First-principles data

## Cd4HgS5 (cadmium mercury sulfide) (space group Imm2, No. 44)
PET-MAD-S 1.6+D3(BJ) (machine-learned potential) results
remark: without LO-TO splitting
highest Γ-point phonon frequency: 292 1/cm

## CdSbS2Br (space group C2/m), -1.5% uniaxial strain along [100]
GGA-PBEsol results
remark: without LO-TO splitting
highest Γ-point phonon frequency: 308 1/cm

## InBN2 (space group P-4m2, No. 115), under uniaxial strain of +0.5% in the [110] direction
PET-MAD-S 1.6 (machine-learned potential) results
remark: without LO-TO splitting
highest Γ-point phonon frequency: 902 1/cm

## Pd2NiPtGe4 (space group Pm)
SevenNet-0 (machine-learned potential) results
remark: without LO-TO splitting
highest Γ-point phonon frequency: 216 1/cm

## NiAs-type manganese selenide (space group P6_3/mmc, No. 194), under uniaxial strain of -1% in the [1-100] direction
GGA-PBE results
remark: without LO-TO splitting
highest Γ-point phonon frequency: 195 1/cm

## HfGe5N8 (space group R-3m)
PET-OMat-S+D3(BJ) (machine-learned potential) results
remark: without LO-TO splitting
highest Γ-point phonon frequency: 829 1/cm

## CrMnB7C (space group Pm, No. 6)
MACE-MPA-0 (machine-learned potential) results
remark: without LO-TO splitting
highest Γ-point phonon frequency: 810 1/cm

## NiAs-type nickel(II) telluride, ε_biax = -0.5% in the (0001) plane
SevenNet-l3i5 (machine-learned potential) results
remark: without LO-TO splitting
highest Γ-point phonon frequency: 223 1/cm